Calculated properties

Co1 O8 P2 Pb1 (space group C2/m) | r2SCAN+U | electron density of states mass 0.70 m_e | effective density of conduction states at 300 K 1.5e+19 per cm³ | distance to the next conduction band of its spin 0.83 eV | hole mass 32 m_e | hole density of states mass 16 m_e | effective density of valence states at 300 K 1.5e+21 per cm³
NaMn5S8 (space group P1) | r2SCAN | electron density of states mass 2.8 m_e | effective density of conduction states at 300 K 1.2e+20 per cm³ | distance to the next conduction band of its spin 0.10 eV | hole mass 2.3 m_e | hole density of states mass 3.3 m_e | effective density of valence states at 300 K 1.5e+20 per cm³
PbFeBrCl4 (space group P-1) | r2SCAN+U+rVV10 | electron density of states mass 17 m_e | effective density of conduction states at 300 K 1.8e+21 per cm³
CaY3Ti4O12 (space group P1) | r2SCAN+U | electron density of states mass 5.1 m_e | effective density of conduction states at 300 K 2.9e+20 per cm³ | distance to the next conduction band of its spin 0.05 eV | distance to the conduction bottom of the other spin 0.07 eV | hole mass 5.7 m_e | hole density of states mass 5.9 m_e
Ca6 N3 Se1 (space group P2₁/m) | r2SCAN | electron density of states mass 2.2 m_e | effective density of conduction states at 300 K 8.1e+19 per cm³ | distance to the next conduction band of its spin 0.28 eV | hole mass 5.9 m_e | hole density of states mass 11 m_e | effective density of valence states at 300 K 9.5e+20 per cm³
Co1 Mg1 Mn3 O8 (space group Cm) | r2SCAN+U | electron density of states mass 0.92 m_e | effective density of conduction states at 300 K 2.2e+19 per cm³ | distance to the next conduction band of its spin 0.09 eV | distance to the conduction bottom of the other spin 0.74 eV | hole mass 1.7 m_e | hole density of states mass 2.1 m_e
Ag3 C2 O6 (space group P1̄) | r2SCAN+rVV10 | electron density of states mass 14 m_e | effective density of conduction states at 300 K 1.3e+21 per cm³ | distance to the next conduction band of its spin 1.37 eV | hole mass 0.75 m_e | hole density of states mass 4.0 m_e | effective density of valence states at 300 K 2e+20 per cm³
F7 Gd1 Na3 (space group P1) | r2SCAN | electron density of states mass 9.8 m_e | effective density of conduction states at 300 K 7.7e+20 per cm³ | hole mass 5.2 m_e | hole density of states mass 8.8 m_e | effective density of valence states at 300 K 6.5e+20 per cm³ | distance to the next valence band of its spin 0.05 eV